Computed values

Crystal	Space group	System	Method	Remark	Harmonic average of the effective mass of holes over crystal directions [m_e]
Ag₂HgSiSeTe₃	#1	-	DFT (r2SCAN)	doubtful	0.357
Pb2Cd2SSe3	Cm	at 1.5 GPa	DFT (r2SCAN)	-	0.487
K2Li4UO6	P-3m1	-	DFT (r2SCAN)	doubtful	2.316
Rb₂TeCl₄Br₂	#139	lattice parameters set to Cs₂TeCl₄Br₂ values	optB88-vdW	-	1.426
K₂AgAuO₂	#12	-	DFT (PBEsol)	doubtful	0.685
Ge₂S₃H₂	#148	(0001) biaxial strain, ε = +1.5%	rev-vdW-DF2	doubtful: two programs disagree under rev-vdW-DF2	6.463
C₁₆H₄Cl₄N₄	#2	P = 1 GPa	r²SCAN+D3(BJ)	doubtful	1.403
indium tantalate	#63	-	optB88-vdW	-	1.583